Within HSE06+D3, C4H12Br4CuN2 (space group C2/c) (at 9 GPa) is found to have a computed band-gap energy of 1.8 eV.

RbNaRuF6 (space group #149) was studied in r²SCAN (remark: doubtful: the run may have ended in a false, metastable or unconverged electronic or spin state), where its minimum optical phonon frequency ω_min at the Γ point (imaginary modes negative) equals -1002 1/cm.

V2Au3Zn (space group P4/mmm) was studied in LDA, where its computed band-gap energy equals 0.0 eV.

Within LDA, BaSrZnP2 (space group #36) is found to have an electron effective mass m* of 0.30 m₀.

Within r²SCAN-L, Zr4In2AlGa (space group Cmmm) (-2% biaxial strain in the (001) plane) is found to have a computed band-gap energy of 0.0 eV.

RbInS2 (space group #166) (with the lattice vectors of RbRhS2) was studied in PET-OMat-S (machine-learned potential), where its compression modulus equals 99 GPa.

CdHg2S2Se (space group #160) (-2.25% (0001) biaxial strain) was studied in Stillinger-Weber (force field), where its volume equals 25 Å³/atom.

Within GLLB-SC, β-Ga2Se3 (space group Cc) is found to have an electron effective mass m* of 0.18 m₀.